Computed values

RbCuAl(PO4)2 (P21/c); HSE; magnitude of the largest Cu magnetic moment within atomic spheres 0.77 μB
F6Fr2GdRb (No. 225); HSE; theoretical band-gap energy 7.53 eV
Cu2Si3Sr3 (No. 63); r²SCAN; ρλ along the worst axis 75.5 ×10⁻¹⁶ Ω m²
GaHfRh (No. 189); r²SCAN (remark: metallic, and in good metals electrons carry most of the heat); Pugh's ductility index (B/G) 3.52; longitudinal wave speed cL 4.36 km s⁻¹; shear-wave speed cs 1.98 km s⁻¹; average sound velocity 2.23 km s⁻¹; Debye temperature 261 K; amorphous limit of the lattice thermal conductivity 0.71 W/m-K
AlLa2Ru3 (No. 194); r²SCAN; electric field gradient Vzz at La 4.08 ×10²¹ V/m²; EFG asymmetry parameter η at the La site 0.00; magnitude of CQ(La) 20.3 MHz; highest NQR transition frequency for La 4.35 MHz; electric field gradient Vzz at Ru -6.65 ×10²¹ V/m²; EFG asymmetry parameter η at the Ru site 0.62
MoW (No. 129); r²SCAN; atomic volume 15.8 Å³/atom
LaNpN2Te (Cmcm); r²SCAN; atomic volume 21.3 Å³/atom
IrNiVW (No. 47); r²SCAN; DOS(EF) 0.53 per eV per atom